Simulation summary

Q: What does PBE give for a neutral Bi vacancy (V_Bi) (4-fold site) in BaPd2SbBi in Pmm2 (periodic cell with 30 atoms)?
A: The electronic density of states near the Fermi level (within about 0.4 eV) is 0.542 states/eV per atom.

Q: What does PBEsol give for a free-standing 2D crystal of tungsten sulfide WS2?
A: The unit-cell parameter a is 3.146 angstrom and the vertical height h between the lowest and highest atoms is 3.137 angstrom.

Task: estimate the r2SCAN result for a N-on-O substitution (N_O) in zinc-blende ZnO (with 3.7% nitrogen).
Answer: cell spin magnetic moment 1 Bohr magnetons and maximum local spin moment 0.305 Bohr magnetons

Q: What does PBEsol give for the aluminum indium gallium arsenide Al2InGa3As6 in P31m?
A: The unit-cell parameter a is 6.998 angstrom, the cell length c is 6.661 angstrom, the crystal density is 4.864 g/cm³, the mean nearest-neighbor separation is 2.463 angstrom and the average nearest-neighbor distance around As (CN = 4) is 2.484 angstrom.

Q: What does PBEsol give for In substituting for Li in LiSr4Mg in I422 (1 in 4)?
A: The unit-cell parameter a is 8.515 angstrom, the cell length c is 7.009 angstrom, the mean dopant–neighbour distance over the 10 closest atoms is 3.529 angstrom and the relative change in mean atomic volume is -0.672 %.

Q: What does optB86b-vdW give for delta′-NbN(11-20) in P63/mmc (film thickness 8.9 Å)?
A: The work function φ is 4.1 eV.
As measured, NbN (phase not stated) has a work function of 3.92 eV.

Task: estimate the r2SCAN result for SnGeN2(010) in Ima2 (film thickness 11.5 Å).
Answer: mean nearest-neighbor separation 1.921 angstrom, z_max − z_min of the slab's atomic positions 9.762 angstrom and smallest interatomic separation 1.730 angstrom

Q: What does PET-OMat-S (machine-learned potential) give for the (110) surface of bcc Fe in Im-3m (10.0 Å film)?
A: The surface energy per unit area is 2.6 J/m².
Experimentally, Fe (bcc, Im-3m) has a mean surface energy of 2.1 J/m².